Computed values

compound & system & theory & remark & activation barrier from the separately adsorbed reactants [eV] \\
\hline
CH2CHCH* + O* → CH2CHC* + OH* on Rh(111) & - & RPBE//rev-vdW-DF2 & - & 1.32 \\
MoO2Br2* + H* → MoO2Br* + HBr* on Mo(110) & - & RPBE//rev-vdW-DF2 & only an estimate, as no saddle converged; the top lies below the separated reactants or products & 2.07 \\
reaction Ir(MeCp)(chd)* + O* → Ir(chd)* + cyclo[C(CH3)(O)CHCHCHCH]* on Ir(111) & chd: 1,3-cyclohexadiene & rev-vdW-DF2 & this method missed its lab check; the path may rise further; only an estimate, as no saddle converged & 0.58 \\
ligand-elimination step Ru(C2H5)* + H* → Ru* + C2H6* on Ru(10-11) & - & rev-vdW-DF2 & this method missed its lab check; the saddle is only one stage's, and another may be higher; DFT didn't follow the whole path & 1.00 \\
the reaction SiCl* + H* → HCl* + Si* on W(110) & - & optB88-vdW//rev-vdW-DF2 & the same calculation in rev-vdW-DF2 missed its lab check; only an estimate, as no saddle converged & 2.33 \\
the reaction TaF2* + H* → TaF* + HF* on Al-terminated Al3Ta(110) & - & RPBE//rev-vdW-DF2 & the saddle is only one stage's, and another may be higher; DFT didn't follow the whole path & 1.93 \\
surface reaction AlH(CH3)2Br* + TiBr3* → Ti(CH3)Br3* + AlH(CH3)Br* on the Al-terminated γ-TiAl(110) surface & - & optB88-vdW//rev-vdW-DF2 & the same calculation in rev-vdW-DF2 missed its lab check; a bond is so stretched that an adsorbate may be little more than its pieces; the path may rise further; the barrier may be far too high, as the path may not begin at the reactant's lowest pose; only an estimate, as no saddle converged & 0.38 \\
the reaction CH2* + O* → CH* + OH* on Co(0001) & - & r²SCAN+rVV10//rev-vdW-DF2 & the same calculation in rev-vdW-DF2 missed its lab check & 1.06 \\